First-principles data

Within ωB97M-V/C-PCM//B3LYP-D4, the reaction Si(OH)3-SiH3 + OH⁻ (Si-Si cleavage, aqueous, Si cluster model) (2 extra explicit H2O, [etchant] = 1 M, associative pathway) (remark: this method missed its lab check) is found to have a product-complex free energy at 25 °C, referenced to the free reactants of -128.1 kJ/mol.
the aqueous cleavage of the Si-O bond of Si(OPO(OH)2)(OSiH3)2-OSiH3 (a cluster model of SiO2) by HF2⁻ (3 extra explicit H2O, [etchant] = 1 M, associative pathway) was studied in LC-ωPBE-D3(BJ)/SMD//B3LYP-D4 (remark: this method missed its lab check), where its product-complex free energy at 25 °C, referenced to the free reactants equals -8.2 kJ/mol.
the Si–O bond-breaking reaction between H3PO4 and the borosilicate glass model anion Si(OH)3-OB(OH)3⁻ under aqueous conditions (3 extra explicit H2O, [etchant] = 1 M, associative pathway) was studied in ωB97M-V/SMD//B3LYP-D4 (remark: this method missed its lab check), where its product-complex free energy at 25 °C, referenced to the free reactants equals -5.8 kJ/mol.
Si–Ge scission in SiGe by F⁻(aq) with NH4⁺(aq) (cluster model: Si(GeH3)(OH)2-GeH3) (with 3 extra water molecules treated explicitly, 1 mol L⁻¹ preassembled etchant, via an associative pathway) was studied in ωB97M-V/SMD//B3LYP-D4 (remark: this method missed its lab check), where its product-complex free energy at 25 °C, referenced to the free reactants equals -77.0 kJ/mol.
the aqueous cleavage of the Ge-O bond of Ge(OH)3-OSi(OH)3 (a cluster model of SiGe's oxide) by H3PO4 (3 further explicit waters, etchant at 1 mol/L, associative path) was studied in ωB97M-V/C-PCM//B3LYP-D4 (remark: this method missed its lab check), where its product-complex free energy at 25 °C, referenced to the free reactants equals 15.9 kJ/mol.
the aqueous reaction Ga(OH)2(H2O)-OSi(OH)3 + F⁻ (Ga–O cleavage, Ga silicate cluster model) (3 extra explicit H2O, [etchant] = 1 M, incoming ligand coordinates to the metal first) was studied in r²SCAN-D4/SMD//B3LYP-D4 (remark: this method missed its lab check; includes the metal's uptake of water; the metal may hold too few waters; forms with a further bridge, which can be much lower, were left out), where its product-complex free energy at 25 °C, referenced to the free reactants equals -28.1 kJ/mol.
Within LC-ωPBE-D3(BJ)/SMD//B3LYP-D4, the aqueous hydrolysis of the silicon model compound Si(SiH3)2(OH)-SiH3 at the Si-Si bond (extra explicit H2O: 4, medium: pure water, mechanism: associative) (remark: this method missed its lab check) is found to have a product-complex free energy at 25 °C, referenced to the free reactants of -60.9 kJ/mol.
Within LC-ωPBE-D3(BJ)/SMD//B3LYP-D4, hydrolysis of the B-O bond in B(OH)2-OSi(OH)3 (a borosilicate glass cluster model) by water in aqueous solution (extra explicit H2O: 3, medium: pure water, mechanism: associative) (remark: this method missed its lab check) is found to have a product-complex free energy at 25 °C, referenced to the free reactants of 15.2 kJ/mol.
Within r²SCAN-D4/SMD//B3LYP-D4, Si–Ge bond cleavage in Si(OH)3-GeH3 (a cluster model of SiGe) by F⁻ in aqueous solution (3 extra explicit H2O, [etchant] = 1 M, associative pathway) (remark: this method missed its lab check) is found to have a product-complex free energy at 25 °C, referenced to the free reactants of -70.1 kJ/mol.
the aqueous cleavage of the Si-Si bond of Si(SiH3)(NH2)(OH)-SiH3 (a cluster model of silicon with nitrogen) by OH⁻ (3 extra explicit H2O, [etchant] = 1 M, associative pathway) was studied in ωB97M-V/C-PCM//B3LYP-D4 (remark: this method missed its lab check), where its product-complex free energy at 25 °C, referenced to the free reactants equals -109.3 kJ/mol.
Within DLPNO-CCSD(T)/CBS//B3LYP-D4 plus ωB97M-V/SMD solvation, HCl-mediated In–As bond scission in the InAs model cluster In(OH)2(H2O)-AsH2 in water (pathway with the new ligand coordinating to the metal first, 3 additional explicit waters, preformed etchant complex at 1 mol/L) (remark: this method missed its lab check; includes the metal's uptake of water; the metal may hold too few waters) is found to have a product-complex free energy at 25 °C, referenced to the free reactants of -18.9 kJ/mol.
Within r²SCAN-D4/SMD//B3LYP-D4, Si–C scission (cluster: SiF3-CH3, model for: low-k OSG, etchant: HF, solvent: water) (6 extra explicit H2O, [etchant] = 1 M, associative pathway) (remark: this method missed its lab check) is found to have a product-complex free energy at 25 °C, referenced to the free reactants of -87.7 kJ/mol.
Within PBE0-D3(BJ)/SMD//B3LYP-D4, the rupture of the Si–N linkage of Si(NHSiH3)2(OH)-NHSiH3, a molecular model of silicon nitride, by HF together with H3PO4 in aqueous medium (with 3 extra water molecules treated explicitly, 1 mol L⁻¹ preassembled etchant, via an associative pathway) (remark: this method missed its lab check) is found to have a product-complex free energy at 25 °C, referenced to the free reactants of -37.8 kJ/mol.
Within PBE0-D3(BJ)/SMD//B3LYP-D4, the aqueous reaction of H3PO4 with Si(OH)2F–NHSiH3 (a molecular model of silicon nitride) to cleave the Si–N linkage (3 extra explicit H2O, [etchant] = 1 M, associative pathway) (remark: this method missed its lab check) is found to have a product-complex free energy at 25 °C, referenced to the free reactants of -35.0 kJ/mol.
Within PBE0-D3(BJ)/SMD//B3LYP-D4, the aqueous cleavage of the Si-N bond of SiF3-NHSiH3 (a cluster model of silicon nitride) by HF with H3O⁺ (3 further explicit waters, etchant at 1 mol/L, its parts already together, associative path) (remark: this method missed its lab check; a structure keeps a stray imaginary mode) is found to have a product-complex free energy at 25 °C, referenced to the free reactants of -53.1 kJ/mol.
Within r²SCAN-D4/SMD//B3LYP-D4, the aqueous cleavage of the Si-N bond of SiCl(OH)2-NHSiH3 (a cluster model of nitride with leftover Cl) by water (helped by H3PO4) (3 further explicit waters, etchant at 1 mol/L, associative path) (remark: this method missed its lab check) is found to have a product-complex free energy at 25 °C, referenced to the free reactants of -33.5 kJ/mol.
the cleavage of the Si–Sn bond by aqueous OH⁻ in the Si(OH)3-SnH3 cluster model of SiGeSn (3 extra explicit H2O, [etchant] = 1 M, associative pathway) was studied in PBE0-D3(BJ)/SMD//B3LYP-D4 (remark: this method missed its lab check), where its product-complex free energy at 25 °C, referenced to the free reactants equals -88.0 kJ/mol.
the aqueous cleavage of the Sn-O bond of Sn(OH)3-OIn(OH)2(H2O) (a cluster model of an oxide of In, Ga, Zn or Sn, such as IGZO or ITO) by H3PO4 (3 extra explicit H2O, [etchant] = 1 M, incoming ligand coordinates to the metal first) was studied in PBE0-D3(BJ)/SMD//B3LYP-D4 (remark: this method missed its lab check; includes the metal's uptake of water; the metal may hold too few waters; forms with a further bridge, which can be much lower, were left out), where its product-complex free energy at 25 °C, referenced to the free reactants equals -92.4 kJ/mol.
the aqueous cleavage of the Si-C bond of Si(OH)3-C≡CH (a cluster model of a low-k film, as made or after a plasma) by HF2⁻ (3 extra explicit H2O, [etchant] = 1 M, associative pathway) was studied in r²SCAN-D4/SMD//B3LYP-D4 (remark: this method missed its lab check), where its product-complex free energy at 25 °C, referenced to the free reactants equals -67.1 kJ/mol.
Within ωB97M-V/C-PCM//B3LYP-D4, aqueous Si-N acid hydrolysis of Si(NH2)2F-NHSiH3 (SiN cluster model) with H3O⁺ (no further explicit waters, etchant at 1 mol/L, associative path) (remark: this method missed its lab check; with so few waters the separated reactants lie too high, so the etchant seems too reactive) is found to have a product-complex free energy at 25 °C, referenced to the free reactants of -105.5 kJ/mol.
the aqueous cleavage of the In-O bond of In(OH)2(H2O)-OGa(OH)2(H2O) (a cluster model of an oxide of In, Ga, Zn or Sn, such as IGZO or ITO) by H2O2 (keeping its O-O bond) (3 further explicit waters, etchant at 1 mol/L, a path on which the metal first binds the new group) was studied in PBE0-D3(BJ)/SMD//B3LYP-D4 (remark: this method missed its lab check; includes the metal's uptake of water; the metal may hold too few waters; forms with a further bridge, which can be much lower, were left out), where its product-complex free energy at 25 °C, referenced to the free reactants equals -15.6 kJ/mol.
HCl-mediated Al–Sb bond scission in the AlSb model cluster Al(OH)2(H2O)-SbH2 in water (pathway with the new ligand coordinating to the metal first, 3 additional explicit waters, preformed etchant complex at 1 mol/L) was studied in ωB97M-V/C-PCM//B3LYP-D4 (remark: this method missed its lab check; includes the metal's uptake of water; the metal may hold too few waters), where its product-complex free energy at 25 °C, referenced to the free reactants equals -89.1 kJ/mol.
the aqueous cleavage of the Ti-O bond of Ti(OH)2F-OTi(OH)3 (a cluster model of TiO2) by HF2⁻ (3 further explicit waters, etchant at 1 mol/L, a path on which the metal first binds the new group) was studied in ωB97M-V/C-PCM//B3LYP-D4 (remark: this method missed its lab check; includes the metal's uptake of water; the metal may hold too few waters; forms with a further bridge, which can be much lower, were left out), where its product-complex free energy at 25 °C, referenced to the free reactants equals -53.4 kJ/mol.
Within DLPNO-CCSD(T)/CBS//B3LYP-D4 plus ωB97M-V/SMD solvation, the H3PO4-assisted Si-O hydrolysis step in aqueous etching of SiO2 (modeled by the Si(OH)3-OSiH3 cluster) (3 extra explicit H2O, [etchant] = 1 M, associative pathway) (remark: this method missed its lab check) is found to have a product-complex free energy at 25 °C, referenced to the free reactants of 31.0 kJ/mol.